Simulation summary

crystal	space group	system	method	remark	surface energy per unit area [J/m^2]
ε-InSe	P-6m2	(0001) surface	r2SCAN+rVV10	-	0.13
kappa-phase CoMo4Zr9	-	(0001) surface plane, ISPIN = 1	DFT (r2SCAN)	-	2.11
TiFeBiSrO6	R3, #146	(01-15) surface plane	DFT (r2SCAN)	may be polar	1.05
CuBiP2Se6	P-31c, #163	(10-13) surface plane	r2SCAN+rVV10	perhaps lowered by a distortion	0.31
Y2O2Te (yttrium oxytelluride)	I4/mmm, #139	(001) surface plane	DFT (r2SCAN)	may be polar	1.63
rubidium bismuth sulfide RbBiS2	R-3m, #166	(10-11) surface plane	r2SCAN+rVV10	-	0.42
yttrium copper antimonide YCu2Sb2	P4/nmm, #129	(103) surface plane	r2SCAN+rVV10	-	0.50
niobium nickel silicide Nb4NiSi	P4/mcc, #124	(210) surface plane, ISPIN = 1	DFT (r2SCAN)	-	2.80